When mercury beryllium telluride (HgBe3Te4) (space group P-43m) is calculated with DFT (r2SCAN), the density is 5.98 g/cm³, the energy above competing phases is 61 meV/atom and the cohesive energy is 2.96 eV/atom.
We ran DFT (r2SCAN) on MnNi2 (space group Immm) and found that its density is 8.39 g/cm³, its energy above competing phases is 106 meV/atom, its cohesive energy is 4.29 eV/atom and its states at Fermi level is 0.89 per eV per atom.
When silver copper cobalt oxide (Ag2CuCoO4) (space group P2/m) is calculated with DFT (r2SCAN), the density is 7.41 g/cm³, the energy above competing phases is 0 meV/atom and the cohesive energy is 3.97 eV/atom.
When Ba2CuZn (space group P63/mmc) is calculated with vdW-DF3-opt2, the density is 4.68 g/cm³, the energy above competing phases is -2 meV/atom and the states at Fermi level is 0.88 per eV per atom.
When magnesium nickel oxide (Mg5NiO6) (space group C2/m) is calculated with DFT (r2SCAN), the density is 4.14 g/cm³, the energy above competing phases is 8 meV/atom and the cohesive energy is 5.20 eV/atom.
We ran DFT (r2SCAN) on Ag2GeTe2Se (space group Imm2) and found that its density is 5.87 g/cm³, its energy above competing phases is 45 meV/atom, its cohesive energy is 2.89 eV/atom and its states at Fermi level is 0.21 per eV per atom.
When intermetallic Ca2Al3 (space group R-3m) is calculated with DFT (r2SCAN), the density is 2.27 g/cm³, the energy above competing phases is 1 meV/atom, the cohesive energy is 3.33 eV/atom and the states at Fermi level is 0.44 per eV per atom.
Experiment gives FeCl2 (R-3m) a cohesive energy of 3.47 eV per atom (heats of formation). Experiment gives FeCl2 (hexagonal, R-3m) a density of 3.16 g/cm³ (298 K). We ran r²SCAN+rVV10 on 1T-ferrous chloride (space group P-3m1) and found that its density is 3.33 g/cm³, its energy above competing phases is -97 meV/atom and its cohesive energy is 3.67 eV/atom.
In experiments on U2Co2Al (P4/mbm), the density is 11.85 g/cm³ (U3Si2 type, X-ray density). When intermetallic U2Co2Al (space group P4/mbm) is calculated with DFT (r2SCAN), the density is 12.01 g/cm³, the energy above competing phases is 118 meV/atom, the cohesive energy is 4.94 eV/atom and the states at Fermi level is 0.83 per eV per atom.
We ran DFT (r2SCAN) on HfVO4 (space group Cmmm) and found that its density is 7.27 g/cm³, its energy above competing phases is 98 meV/atom and its cohesive energy is 6.86 eV/atom.
When CaPdBN (space group P4/nmm) is calculated with DFT (r2SCAN), the density is 5.27 g/cm³, the energy above competing phases is 21 meV/atom and the states at Fermi level is 0.09 per eV per atom.
When scandium platinum silicide (ScPtSi2) (space group Pnma) is calculated with DFT (r2SCAN), the density is 7.25 g/cm³, the energy above competing phases is 50 meV/atom, the cohesive energy is 5.66 eV/atom and the states at Fermi level is 0.37 per eV per atom.
We ran r²SCAN+rVV10 on Ca3UO6 (space group R-3) and found that its density is 5.00 g/cm³, its energy above competing phases is -25 meV/atom and its cohesive energy is 6.43 eV/atom.
When Cu3VTe2S2 (space group Cmm2) is calculated with r²SCAN+rVV10, the density is 5.32 g/cm³, the energy above competing phases is 18 meV/atom and the cohesive energy is 4.05 eV/atom.
When holmium zirconium oxide (Ho4Zr3O12) (space group P-1) is calculated with r²SCAN+rVV10, the density is 7.60 g/cm³ and the energy above competing phases is -38 meV/atom.
Measurements on TaCo3 (α, Cu3Au type, Pm-3m) find a density of 12.25 g/cm³ (X-ray density, metastable phase, X-ray diffraction). When TaCo3 (space group R-3m) is calculated with DFT (r2SCAN), the density is 12.54 g/cm³, the energy above competing phases is 21 meV/atom, the cohesive energy is 5.62 eV/atom and the states at Fermi level is 0.75 per eV per atom.
We ran DFT (r2SCAN) on intermetallic NbIr2 (space group I4_1/amd) and found that its density is 17.34 g/cm³, its energy above competing phases is 14 meV/atom, its cohesive energy is 7.53 eV/atom and its states at Fermi level is 0.53 per eV per atom.
We ran DFT (PBEsol) on intermetallic Li2AuSn (space group F-43m) and found that its density is 8.20 g/cm³ and its states at Fermi level is 0.25 per eV per atom.
We ran r²SCAN+rVV10 on CuGaSeS (space group I2_12_12_1) and found that its density is 5.10 g/cm³, its energy above competing phases is 8 meV/atom and its cohesive energy is 3.86 eV/atom.
We ran DFT (r2SCAN) on strontium iridium silicide (SrIr2Si2) (space group I4/mmm) and found that its density is 9.83 g/cm³, its energy above competing phases is -122 meV/atom, its cohesive energy is 6.02 eV/atom and its states at Fermi level is 0.24 per eV per atom.
In experiments on PdSbSe (P213), the density is 8.09 g/cm³ (milotaite, calculated from X-ray cell). When ullmannite-type PdSbSe is calculated with DFT (LDA), the density is 8.30 g/cm³, the energy above competing phases is -73 meV/atom and the states at Fermi level is 0.40 per eV per atom.
We ran r²SCAN+rVV10 on ScRhTe (space group F-43m) and found that its density is 7.48 g/cm³, its energy above competing phases is -80 meV/atom and its cohesive energy is 5.38 eV/atom.
When SrGaGe (space group P63/mmc) is calculated with r²SCAN+rVV10, the density is 5.19 g/cm³, the energy above competing phases is -12 meV/atom, the cohesive energy is 3.66 eV/atom and the states at Fermi level is 0.33 per eV per atom.
Experimentally, CaNdAlO4 (K2NiF4 type, I4/mmm) has a density of 5.52 g/cm³. When K2NiF4-type CaNdAlO4 (space group I4mm) is calculated with DFT (r2SCAN), the density is 5.56 g/cm³ and the energy above competing phases is 12 meV/atom.